Within r2SCAN, Ir2 Nb3 Ti3 (R32, rhombohedral) (remark: metallic, and in good metals electrons carry most of the heat) is found to have an electronic thermal conductivity by Wiedemann Franz at 300 K of 22 W/(m K), a bulk over shear modulus of 2.51, a longitudinal sound speed of 5.57 km/s, a transverse sound speed of 2.84 km/s, a mean sound speed of 3.18 km/s, a Debye temperature of 374 K and a minimum lattice thermal conductivity of 0.98 W/(m K).
Within r2SCAN, Al1 Ga1 O2 Ti4 (P-6m2, hexagonal) is found to have an electrons per atom (filled shells, Ti 3d) of 2.8, a band centre from the Fermi level (filled shells, Ti 3d) of -1.88 eV, an electrons per atom (filled shells, Ga 4s) of 1.1, a band centre from the Fermi level (filled shells, Ga 4s) of -6.32 eV, an electrons per atom (filled shells, Ga 4p) of 2.3 and a band centre from the Fermi level (filled shells, Ga 4p) of -3.17 eV.
Cr1 Ga1 Pt6 (P4/mmm, tetragonal) was studied in r2SCAN, where its net magnetic moment equals 0.38 μB per atom.
Within r2SCAN+rVV10, S1 Te2 Y3 (C2/m, monoclinic) is found to have a reflectance (450 nm) of 21 %, a reflectance (550 nm) of 35 %, a reflectance (633 nm) of 49 % and a reflectance (650 nm) of 52 %.